{"compound": "barium copper silicide Ba₃Cu₄Si₂", "space_group": "Cmmm, orthorhombic", "system": "(111) surface plane", "method": "r²SCAN", "surface energy [J/m²]": 0.64}
{"compound": "tin germanide SnGe₄", "space_group": "I4₁/a, tetragonal", "system": "(310) surface plane", "method": "r²SCAN+rVV10", "surface energy [J/m²]": 1.17}
{"compound": "Ta4SiC3", "space_group": "P63/mmc", "system": "(10-13) surface", "method": "r²SCAN", "surface energy [J/m²]": 2.35}
{"compound": "Ba-Ag compound Ba₆Ag₅", "space_group": "Immm, orthorhombic", "system": "(100) surface plane", "method": "r²SCAN", "surface energy [J/m²]": 0.45}
{"compound": "cadmium beryllium selenide CdBe₃Se₄", "space_group": "P2₁, monoclinic", "system": "(20-1) surface plane", "method": "r²SCAN", "surface energy [J/m²]": 0.43}
{"compound": "(100) Sb₂TeSe₂ surface", "space_group": "Pnma, orthorhombic", "method": "r²SCAN+rVV10", "surface energy [J/m²]": 0.22}
{"compound": "Nb-Co-Al compound Nb₂Co₃Al", "space_group": "P6₃/mmc, hexagonal", "system": "(10-12) surface plane", "method": "r²SCAN", "surface energy [J/m²]": 2.59}
{"compound": "(0001) B₃Se₂S surface", "space_group": "P-3m1, trigonal", "method": "r²SCAN+rVV10", "surface energy [J/m²]": 0.15}